Cs2AgCuBr6 (I4/mmm), +3% biaxial strain in the (001) plane | MN12-SX | calculated VBM–CBM gap: 0.6 eV
zinc-blende Si0.5Ge0.5 (F-43m), -1% uniaxial strain along [001] | HSE06 hybrid DFT | calculated VBM–CBM gap: 1.0 eV [experimental value: Si0.5Ge0.5 (alloy, amorphous): optical gap 1.45 eV (film, hydrogenated a-Si,Ge:H, about 50 at.% Ge, glow discharge, Tauc plot)]
monoclinic Cr3Mg4Al4 (Cm) | DFT (PBEsol) | calculated VBM–CBM gap: 0.0 eV
monoclinic ordered Mg0.5Hg0.25Zn0.25Se0.75S0.25 (Cm), at 4.5 GPa | PBE0-1/3 | calculated VBM–CBM gap: 3.7 eV